{"formula": "trigonal Hg3 S1 Se2", "sg": "P3m1", "xc": "r²SCAN", "minimum optical phonon frequency ω_min at the Γ point (imaginary modes negative) [1/cm]": 15.59}